First-principles data

[PBEsol on HSE06 geometries] zinc-blende GaAs [F-43m], Si on As's site next to Si on As's site, charge -1, spin 1/2, about C2v symmetry, nucleus: As with 4 Ga at 2.45 to 2.49 Å, 4.01 Å from the atom with the most spin, mean of 2 alike (remark: probably depends on the cell's size; the isotropic part lacks core polarization; in a test radical the isotropic part was over 25% off the all-electron value): A_iso(⁷⁵As) = 15.3 MHz, ⁷⁵As anisotropic HFCC (A∥ − A_iso)/2 = 15.4 MHz